Relaxed structures from a DFT study of a Ga vacancy near the interface of Si3N4 on the polar faces of Al0.25Ga0.75N

They can include metastable forms and reference structures, such as a clean host or a free molecule. Learned potentials proposed many of the starting structures, and made any amorphous part.

A periodic cell (Al40Ga109H42N292Si100, charge -2, net moment 1 μB), relaxed in HSE06:
583
Lattice="11.0371 11.4701 0 -11.9201 11.4701 0 -0.3003 -0.2072 23.7841" pbc="T T T"
H 7.362 10.316 0.02
H -4.234 10.367 0.035
N 9.718 12.703 0.434
N 0.031 6.66 0.528
N -1.726 12.675 0.476
N -0.406 18.08 0.535
N -2.313 4.423 0.674
N -2.754 15.876 0.683
N 0.729 3.574 0.827
N -0.917 9.698 0.834
N -7.071 10.959 0.765
N 4.31 11.078 0.769
N -4.95 13.454 0.838
N 6.541 13.451 0.794
N 3.389 14.18 0.831
N 0.305 14.987 0.837
N -5.838 16.507 0.774
N 5.647 16.485 0.766
N 1.687 20.327 0.802
N -1.389 21.098 0.766
N -3.181 7.384 0.921
N -6.238 8 0.938
N 5.251 8.055 0.922
N 2.118 8.928 0.854
N -8.09 14.298 0.884
N -3.624 18.83 0.922
N 3.081 5.859 0.998
N -4.005 10.431 1.016
N 7.503 10.429 1.011
N 1.194 11.898 0.964
N 2.658 17.253 0.962
Ga 8.291 13.979 1.236
Al 0.355 1.747 1.331
Ga -1.351 7.876 1.332
Al -2.244 10.977 1.319
Al 9.307 10.981 1.313
N -10.432 11.865 1.252
Ga -3.209 13.966 1.254
Ga -1.79 19.307 1.338
Ga -0.534 4.899 1.397
Ga -3.651 5.586 1.44
Ga 1.771 7.082 1.388
Al 0.831 10.205 1.431
Ga -5.462 11.739 1.422
Ga 6.114 11.74 1.415
Ga 2.925 12.362 1.438
Al -0.046 13.151 1.361
Ga -6.3 14.64 1.408
Ga 5.242 14.657 1.4
Ga -0.977 16.334 1.397
Ga -4.107 17.034 1.444
Ga 1.352 18.506 1.373
Al 0.379 21.59 1.354
Ga 2.592 4.108 1.453
Al 4.759 6.275 1.457
Ga -4.515 8.649 1.536
Ga 6.999 8.64 1.544
Ga 3.902 9.332 1.498
Ga -7.59 9.351 1.493
Ga 2.131 15.553 1.463
Al 4.318 17.726 1.461
N 0.294 1.861 3.249
N -2.255 10.946 3.242
N 9.247 10.947 3.232
Ga -10.223 11.926 3.205
N 8.336 13.995 3.249
N -0.529 4.884 3.311
N -1.386 7.861 3.296
N 0.857 10.09 3.339
N -0.089 13.229 3.279
N -3.134 13.989 3.266
N -0.96 16.313 3.311
N -1.825 19.303 3.296
N 0.414 21.447 3.28
N 2.56 4.097 3.42
N -3.659 5.555 3.366
N 4.83 6.344 3.385
N 1.718 7.142 3.387
N -7.586 9.305 3.431
N 3.898 9.329 3.425
N -5.404 11.678 3.388
N 6.093 11.675 3.367
N 3.055 12.425 3.386
N -6.261 14.806 3.381
N 5.216 14.79 3.36
N 2.13 15.513 3.411
N -4.096 17.02 3.372
N 4.38 17.786 3.384
N 1.296 18.557 3.373
N -4.536 8.618 3.454
N 6.955 8.623 3.454
N -8.443 12.443 3.631
Ga -1.366 1.258 3.941
Ga -2.277 4.293 3.944
Al 3.035 5.855 3.913
Ga -0.94 9.66 3.933
Ga 1.244 11.926 3.918
Ga -1.831 12.718 3.945
Ga -4.94 13.485 3.924
Ga 6.56 13.486 3.924
Al 2.599 17.289 3.923
Ga -1.349 21.123 3.925
Ga 0.8 3.549 3.974
Ga -0.044 6.628 3.998
Ga -3.156 7.352 3.972
Al -6.269 8.074 4.009
Al 5.222 8.088 4.015
Al 2.137 8.871 4.004
Ga -4.036 10.443 3.962
Ga 7.476 10.443 3.962
Ga -7.126 11.109 4.043
Ga 4.354 11.146 4.033
Ga 3.462 14.223 3.991
Ga -8.03 14.284 3.989
Ga 0.355 14.993 3.968
Ga -2.724 15.759 3.953
Al -5.833 16.533 3.98
Al 5.647 16.525 3.976
Ga -0.474 18.079 3.988
Ga -3.588 18.813 3.977
Al 1.697 20.312 3.996
N -1.38 1.235 5.895
N 0.774 3.564 5.932
N -2.227 4.306 5.901
N 3.001 5.864 5.853
N -3.144 7.364 5.915
N -6.283 8.123 5.896
N 5.198 8.14 5.898
N -9.31 8.841 5.902
N 2.166 8.866 5.907
N -0.942 9.658 5.888
N -4.052 10.457 5.924
N 7.43 10.461 5.92
N -10.207 11.939 5.92
N 1.255 11.938 5.896
N -1.822 12.701 5.901
N -4.93 13.433 5.909
N 6.549 13.431 5.902
N -8.02 14.247 5.946
N 3.455 14.221 5.935
N 0.332 15.016 5.926
N -2.668 15.774 5.907
N -5.808 16.526 5.87
N 5.668 16.511 5.864
N 2.558 17.307 5.854
N -0.472 18.028 5.944
N -3.581 18.835 5.917
N -1.38 21.123 5.879
N -0.034 6.571 5.952
N -7.097 11.12 6.003
N 4.374 11.135 5.988
Ga 0.423 1.722 6.515
Ga -2.707 2.501 6.507
Ga 2.568 4.064 6.519
Al -0.495 4.807 6.524
Ga -3.603 5.561 6.494
Ga -6.705 6.32 6.512
Ga 4.775 6.328 6.512
Al 1.722 7.103 6.49
Ga -1.369 7.88 6.534
Ga -4.505 8.648 6.5
Ga 6.984 8.652 6.5
Al -7.586 9.364 6.52
Al 3.899 9.371 6.524
Ga -10.627 10.187 6.505
Ga 0.831 10.153 6.548
Ga -2.271 10.92 6.543
Ga 9.227 10.924 6.532
Al -5.373 11.686 6.53
Al 6.115 11.687 6.527
Ga -8.487 12.436 6.534
Ga -3.162 13.972 6.511
Ga -6.251 14.735 6.531
Ga 5.231 14.728 6.531
Ga 2.128 15.522 6.522
Al -0.938 16.276 6.523
Ga -4.044 17.036 6.498
Al 1.281 18.567 6.488
Ga -1.799 19.354 6.527
Ga 3.015 12.436 6.563
Ga -0.058 13.211 6.558
N -0.49 4.8 8.424
N -3.652 5.556 8.434
N 1.726 7.103 8.384
N 6.949 8.631 8.45
N -7.554 9.326 8.416
N 3.925 9.333 8.416
N -5.376 11.688 8.44
N 6.098 11.688 8.436
N -0.928 16.261 8.422
N -4.09 17.028 8.438
N 1.286 18.561 8.383
N 0.415 1.711 8.528
N -2.722 2.506 8.454
N 2.613 4.018 8.487
N -6.651 6.314 8.477
N 4.829 6.322 8.478
N -1.374 7.916 8.479
N -4.532 8.628 8.45
N -10.631 10.185 8.519
N 0.846 10.195 8.524
N -2.266 10.917 8.499
N 9.215 10.918 8.492
N -8.481 12.48 8.532
N 2.984 12.472 8.528
N -0.023 13.172 8.532
N -3.16 13.975 8.459
N -6.282 14.761 8.496
N 5.191 14.754 8.493
N 2.171 15.476 8.486
N -1.813 19.381 8.474
Ga -2.279 4.312 9.025
Al -5.371 5.034 9.048
Ga -0.039 6.607 9.023
Ga -3.166 7.362 9.014
Al -6.256 8.09 9.025
Al 5.227 8.093 9.026
Ga -2.721 15.783 9.027
Al -5.812 16.507 9.049
Ga -0.479 18.076 9.021
Ga -3.603 18.834 9.013
Ga -1.381 1.241 9.095
Ga 0.844 3.516 9.118
Ga 3.023 5.819 9.088
Ga -9.328 8.862 9.098
Ga 2.156 8.861 9.107
Ga -4.052 10.41 9.082
Ga 7.435 10.412 9.079
Ga -7.169 11.139 9.052
Ga 4.315 11.136 9.062
Al -10.197 11.928 9.134
Ga -1.833 12.708 9.107
Ga -4.94 13.471 9.088
Ga 6.544 13.471 9.087
Al -8.02 14.23 9.094
Al 3.458 14.229 9.101
Ga 0.402 14.988 9.129
Ga 2.58 17.286 9.087
Ga -0.92 9.697 9.19
Al 1.277 11.926 9.167
Ga -1.35 21.168 9.177
N -5.35 5 10.944
N -0.018 6.645 10.95
N -3.136 7.38 10.925
N -6.266 8.082 10.916
N 5.213 8.088 10.917
N -5.79 16.474 10.946
N -0.46 18.112 10.948
N -3.576 18.853 10.925
N -1.411 1.296 11.047
N -2.283 4.314 10.953
N 2.965 5.847 11.038
N -4.047 10.41 11.05
N 7.432 10.412 11.047
N -7.21 11.044 11.001
N 4.268 11.048 11.005
N -8.016 14.242 11.001
N 3.462 14.235 11.003
N -2.724 15.784 10.953
N 2.523 17.311 11.037
N 0.821 3.501 11.125
N -9.3 8.804 11.075
N 2.179 8.809 11.078
N -10.23 11.923 11.077
N 1.247 11.923 11.091
N -1.851 12.766 11.053
N -4.881 13.451 11.064
N 6.598 13.451 11.062
N 0.379 14.967 11.128
N -0.921 9.755 11.213
N -1.362 21.225 11.208
Ga -0.508 4.865 11.52
Ga -0.952 16.337 11.523
Al 0.358 1.709 11.629
Al -2.689 2.578 11.573
Ga -3.616 5.619 11.579
Ga -6.696 6.271 11.554
Ga 4.783 6.272 11.555
Ga -1.382 7.9 11.601
Ga -4.496 8.594 11.562
Ga 6.985 8.596 11.562
Al -7.553 9.264 11.593
Al 3.927 9.265 11.599
Ga -5.457 11.637 11.589
Ga 6.027 11.638 11.59
Al -0.088 13.18 11.644
Al -3.135 14.049 11.574
Ga -6.251 14.701 11.624
Ga 5.229 14.699 11.625
Ga -4.058 17.091 11.578
Ga -1.821 19.373 11.6
Al 1.669 7.074 11.674
Ga 9.136 11.028 11.742
Ga -8.443 12.437 11.688
Ga 3.036 12.437 11.702
Al 1.227 18.544 11.672
Ga 2.604 4.059 11.776
Ga -2.349 11.027 11.753
Ga 2.162 15.529 11.779
Ga -10.533 10.122 11.851
Ga 0.942 10.118 11.864
H 0.24 1.512 13.211
H -0.202 12.98 13.223
H -8.197 12.594 13.276
H 3.272 12.591 13.286
N -2.536 2.944 13.381
N -0.683 5.198 13.45
N -4.505 8.27 13.45
N -5.826 11.491 13.423
N 5.655 11.494 13.425
N -2.977 14.415 13.381
N -3.402 5.764 13.495
N -6.471 6.099 13.453
N 5.008 6.102 13.454
N 1.386 7.158 13.547
N -1.494 7.81 13.494
N 6.975 8.274 13.451
N -1.125 16.667 13.452
N -3.844 17.236 13.495
N 0.944 18.623 13.546
N -1.935 19.28 13.494
N -7.426 8.684 13.551
N 4.053 8.686 13.554
N 2.946 4.281 13.656
N -6.352 14.61 13.731
N 5.129 14.607 13.732
N 2.505 15.746 13.658
N -9.909 9.829 13.811
N 1.571 9.832 13.816
N -2.902 11.474 13.807
N 8.577 11.476 13.808
H -0.018 4.533 13.872
Si -2.325 4.563 13.926
H -7.22 9.616 13.94
H 4.259 9.618 13.945
H -5.383 14.862 13.948
H 6.099 14.862 13.945
Si -2.768 16.034 13.927
H -0.461 16.003 13.875
Si -3.089 7.406 14.007
Si -5.996 7.611 14.039
Si 5.484 7.611 14.04
Si -3.529 18.877 14.005
Si -0.221 6.838 14.112
Si -0.662 18.308 14.113
Si -7.375 16.121 14.214
Si 4.105 16.12 14.214
H 0.451 2.648 14.299
Si 2.378 8.346 14.314
H 0.007 14.12 14.304
Si 1.936 19.815 14.311
H -2.164 10.983 14.359
H 9.317 10.983 14.357
Si -4.527 11.196 14.489
Si 6.956 11.195 14.489
Si -6.319 12.821 14.45
Si 5.168 12.822 14.454
Si -3.082 13.196 14.565
Si 8.402 13.195 14.564
N 0.554 3.389 15.002
N 0.111 14.859 15.008
Si 2.173 3.906 15.122
Si -10.583 10.6 15.107
Si 0.898 10.605 15.112
N -4.661 12.862 15.144
N 6.821 12.861 15.15
Si 1.73 15.375 15.124
N -10.397 12.272 15.374
N 1.087 12.276 15.378
N -0.804 10.655 15.532
N -1.249 22.12 15.528
N -2.272 4.315 15.593
N -2.717 15.786 15.594
N -5.797 7.656 15.749
N -3.021 7.852 15.712
N -8.557 14.214 15.703
N 2.927 14.214 15.705
N -3.462 19.322 15.713
N -1.376 1.837 15.763
N 5.683 7.656 15.752
N -4.895 10.184 15.787
N 6.585 10.181 15.786
N -7.265 11.946 15.766
N 4.219 11.945 15.769
N -1.818 13.308 15.758
N -0.392 6.788 15.863
N -7.228 16.307 15.945
N 4.254 16.307 15.946
N -0.835 18.255 15.865
Si -0.859 3.457 16.021
N -8.678 8.042 16.002
N 2.803 8.048 16.005
Si -1.307 14.928 16.025
Si -0.096 0.805 16.135
Si -0.538 12.282 16.134
Si -8.901 12.652 16.14
Si 2.583 12.654 16.143
H -2.433 5.104 16.202
N 1.941 5.255 16.25
H -2.882 16.574 16.203
Si -4.451 8.593 16.287
Si 7.029 8.59 16.288
N 1.498 16.723 16.252
Si -1.677 7.582 16.747
Si -7.113 7.933 16.742
Si 4.368 7.927 16.748
N -10.201 10.017 16.744
N 1.282 10.025 16.749
Si -2.121 19.049 16.749
Si -6.214 10.874 16.783
Si 5.267 10.868 16.777
Si -7.392 14.816 16.837
Si 4.087 14.818 16.841
H -5.497 13.538 16.944
H 5.968 13.529 16.925
Si 0.487 5.751 17.004
Si 0.043 17.22 17.006
Si 3.432 5.391 17.059
Si 2.991 16.868 17.055
Si -0.813 21.667 17.148
Si -0.369 10.205 17.152
Si -8.976 9.16 17.447
Si 2.506 9.163 17.445
N -7.247 9.578 17.366
N 4.239 9.577 17.373
N -0.411 4.212 17.464
N -0.856 15.683 17.466
N -6.239 13.839 17.578
N 5.242 13.834 17.578
H -4.66 6.049 17.691
H -5.11 17.517 17.697
N -1.184 8.918 17.782
N -9.344 12.826 17.78
N 2.148 12.831 17.787
N -1.627 20.383 17.786
N -0.151 0.311 17.855
N -2.072 6.428 17.941
N -0.583 11.794 17.858
N -2.523 17.898 17.943
N 3.606 18.176 17.947
N 4.049 6.701 17.951
N -4.405 8.773 17.997
N 7.075 8.772 18.002
N -5.11 11.599 18.038
N 6.397 11.595 18.03
N 3.489 4.002 18.058
N 3.048 15.478 18.057
H -9.883 12.084 18.197
H 1.586 12.097 18.188
N 0.605 6.751 18.432
N 0.157 18.218 18.436
H 8.316 13.614 18.498
Si -3.544 5.996 18.651
Si -4.128 10.373 18.726
Si 7.363 10.364 18.729
Si -3.993 17.461 18.655
H -3.256 13.635 18.751
Si -9.219 14.182 18.808
Si 2.231 14.204 18.798
Si -1.416 3.893 18.906
Si -1.864 15.364 18.904
N -1.824 2.21 18.968
Si -6.081 12.765 19.029
Si 5.456 12.756 19.011
N -2.269 13.687 18.973
N -3.12 4.433 19.201
Si -0.903 6.511 19.228
N -9.375 8.844 19.181
N 2.108 8.849 19.18
N -3.565 15.904 19.212
Si -1.354 17.985 19.229
Si -1.112 0.686 19.279
N -2.507 10.682 19.335
N 8.973 10.674 19.348
Si -1.56 12.159 19.274
Si -1.381 9.301 19.482
Si -1.814 20.77 19.488
Si -4.977 8.13 19.565
Si 6.495 8.127 19.566
Si 4.276 6.267 19.676
Si 3.832 17.756 19.67
Si 1.604 7.268 19.784
N -6.953 11.376 19.817
N 4.533 11.409 19.806
N 0.859 14.502 19.825
Si 1.157 18.737 19.786
N 1.361 3.028 19.866
N -0.528 4.973 19.923
N -8.011 13.702 19.911
N -0.988 16.451 19.928
N 3.378 13.765 19.973
N -6.504 16.36 20.027
N 4.978 16.377 20.021
N 2.564 5.866 20.123
N -3.979 6.863 20.095
N -6.583 7.922 20.114
N 4.89 7.924 20.116
N 2.118 17.332 20.122
N -4.428 18.335 20.097
N -1.581 7.775 20.161
N -4.823 9.747 20.163
N 6.63 9.756 20.163
N -5.495 13.948 20.233
N 5.955 13.96 20.221
N -2.03 19.246 20.167
Si -4.375 4.062 20.296
Si -4.821 15.527 20.308
N -0.032 9.896 20.424
Si -9.749 10.062 20.435
Si 1.713 10.066 20.418
N -9.779 11.792 20.374
N 1.694 11.793 20.355
N -0.466 21.362 20.432
Si 1.147 4.658 20.476
Si 0.681 16.13 20.469
Si 4.777 9.741 20.649
Si -7.016 14.811 20.639
Si 4.452 14.841 20.612
Si -6.699 9.743 20.664
Si -8.138 12.175 20.698
Si 3.326 12.203 20.653
Si 1.133 1.592 20.939
H -0.389 10.709 20.942
Si 0.681 13.071 20.908
H -0.825 22.172 20.949
N -0.496 0.94 20.991
N -0.932 12.402 21.001
Si -2.783 7.376 21.317
H 0.146 8.222 21.338
Si -3.234 18.844 21.319
H -0.294 19.689 21.349
N 0.695 7.366 21.39
N 0.246 18.825 21.395
N -8.34 9.88 21.525
N 3.135 9.892 21.513
Si -4.223 10.085 21.771
Si 7.254 10.098 21.76
N -4.136 4.329 22.031
N -3.543 11.744 22.017
N 7.917 11.754 21.992
N -4.585 15.8 22.043
N 0.78 4.834 22.179
N -1.93 6.03 22.201
N -3.267 8.742 22.17
N 8.191 8.748 22.162
N -5.939 10.15 22.226
N 5.524 10.15 22.247
N 0.327 16.295 22.18
N -2.383 17.499 22.211
H -4.354 12.29 22.326
H 7.113 12.294 22.326
N 3.621 12.41 22.329
N -7.428 15.073 22.271
N 4.063 15.111 22.265
Si -1.687 1.273 22.367
N 1.636 2.257 22.442
N -1.381 3.05 22.36
H -6.024 6.133 22.395
H 5.424 6.109 22.388
N -7.847 12.392 22.36
Si -2.116 12.723 22.388
N 1.223 13.767 22.394
N -1.818 14.504 22.383
Si -0.165 6.242 22.495
Si -0.617 17.703 22.498
Si -2.523 4.41 22.686
Si -2.977 15.874 22.697
Si 4.05 10.829 22.805
Si -6.192 16.194 22.811
Si 5.317 16.217 22.798
Si 0.367 3.356 22.898
Si -7.414 10.81 22.871
Si 2.976 13.882 22.896
Si -0.081 14.817 22.898
Si -8.504 13.822 23.025
H -1.81 20.845 23.535
H 1.884 8.702 23.619
H -1.266 9.473 23.596
H 1.5 20.087 23.572
H -3.535 7.343 23.696
H -6.524 7.87 23.705
H 4.979 7.89 23.687
H -3.978 18.775 23.698
